Calculated properties

gaseous Co(OH), name: hydroxocobalt by ωB97X-D3(BJ) → E_ZPE 0.323 eV
gaseous TiCl3(OiPr)⁻, doublet, anion of: trichloro(isopropoxo)titanium by ωB97X-D3(BJ) → E_ZPE 2.775 eV
gaseous MnF4⁻, quintet, anion of: manganese tetrafluoride by ωB97X-D3(BJ) → E_ZPE 0.216 eV, lowest vibrational frequency in the harmonic approximation 85 cm^-1, highest harmonic vibrational frequency 639 cm^-1
gaseous MoO2Cl⁻, triplet, anion of: chlorodioxomolybdenum by ωB97X-D3(BJ) (remark: a ground state's spin is unsure) → E_ZPE 0.173 eV
gaseous Sr(O2CH)2⁻, doublet, anion of: bis(formato)strontium by ωB97X-D3(BJ) → E_ZPE 1.236 eV
gaseous Ir(EtCp)(CO)2⁺, doublet, cation of: dicarbonyl(ethylcyclopentadienyl)iridium by ωB97X-D3(BJ) → E_ZPE 4.341 eV
gaseous MeOH, name: methanol by ωB97X-D3(BJ) → E_ZPE 1.405 eV, lowest vibrational frequency in the harmonic approximation 307 cm^-1, highest harmonic vibrational frequency 3882 cm^-1
gaseous AlH2(NH2), name: amidodihydridoaluminium by ωB97X-D3(BJ) → E_ZPE 1.064 eV, lowest vibrational frequency in the harmonic approximation 429 cm^-1, highest harmonic vibrational frequency 3701 cm^-1